crystal	space group	functional	remark	excess enthalpy over a mechanical mixture of P-31m CaRu2O6 and P-31m CaRu2S6 [meV per atom]
monoclinic CaRu2S4O2	C2	LDA	doubtful: it includes the strain energy of another functional's geometry	110.8
monoclinic CaRu2S5O	Cm	r2SCAN	doubtful: it includes the strain energy of another functional's geometry	31.48